First-principles data

When TiNbSnC (space group P6_3mc, hexagonal) is calculated with DFT (r2SCAN), the electron occupation of the 5p subshell per tin atom is 2.8, the normalized first moment of the occupied Sn 5p projected density of states about EF is -3.78 eV, the electron occupation of the 2p subshell per carbon atom is 3.3 and the normalized first moment of the occupied C 2p projected density of states about EF is -4.23 eV.
When Ni4Al3Ge (space group R3, rhombohedral) is calculated with DFT (r2SCAN), the dip position in the reflection spectrum is 740 nm and the reflectance at the dip is 46 %.